## perovskite LaZrNO2, neutral native nitrogen interstitial, 40-atom cell
DFT (PBEsol) results
cell spin magnetic moment: 1 μB
largest single-site spin moment (m_max): 0.203 μB

## triclinic Hg2Zn3CdS2Se4 in P1
Stillinger-Weber (force field) results
B0: 66 GPa

## VOF2 in Cc
DFT (PBEsol) results
calculated widest gap in the density of states around EF: 2.242 eV
calculated HOMO-LUMO gap: 0.220 eV

## tetragonal intermetallic Ti3Ta2Ru4Co in P4mm
OFR2 results
density of states within about 0.4 eV of the Fermi energy: 0.897 states/eV per atom

## intermetallic MgY2Ag, (110) surface slab, about 10 Å thick, with Au for the outermost Ag
MS-B86bl results
work function φ: 3.5 eV

## rhombohedral Sr2AsI in R-3m, (11-20) facet, 18.2 Å film
r2SCAN meta-GGA results
specific surface energy: 0.7 J/m²

## monoclinic Sn2SSe2Te in C2/m, tellurium-site chlorine, 1 in 4
SG4 results
ΔE_sub: -1.2 eV

## orthorhombic scandium gold oxide (ScAuO3) in Cmmm
HSE06 hybrid DFT results
calculated widest gap in the density of states around EF: 2.197 eV
calculated HOMO-LUMO gap: 2.197 eV

## tetragonal intermetallic Co5Pt2Pd in I4/mmm, cobalt-site ruthenium (next to 6 Co, 2 Pd and 4 Pt), 1 in 20
r²SCAN+rVV10 results
density of states within about 0.4 eV of the Fermi energy: 0.816 states/eV per atom
DOS spin polarization near EF: -62.64 %
largest single-site spin moment (m_max): 2.196 μB

## LiLa2SbO6 in P21/c, (010) surface, 8.6 Å film
HSE06 hybrid DFT results
VBM depth below vacuum: 6.5 eV

## tetragonal lithium lutetium sulfide (LiLuS2) in I4_1/amd
DFT (PBEsol) results
formation enthalpy: -1.9 eV/atom

## NiAl5 in P-3m1, (10-10) surface, 4.9 Å film
MS0 results
remark: doubtful: it includes the strain energy of another functional's geometry
specific surface energy: 1.0 J/m²

## trigonal intermetallic PdAgSn2 in P-3m1, (10-10) facet, 10.8 Å film
mBEEF results
remark: doubtful: it includes the strain energy of another functional's geometry
specific surface energy: 0.8 J/m²

## tetragonal intermetallic CoNi2Cu in P4/mmm, (110) facet, 7.0 Å film
DFT-LDA results
remark: doubtful: it includes the strain energy of another functional's geometry
specific surface energy: 2.7 J/m²

## rhombohedral intermetallic BaPtZnIn in R3m
r²SCAN+SOC results
formation enthalpy: -0.6 eV/atom

## monoclinic Y6N5F in C2/m, (010) facet, 5.2 Å film
HSE06 hybrid DFT results
calculated VBM–CBM gap: 0.0 eV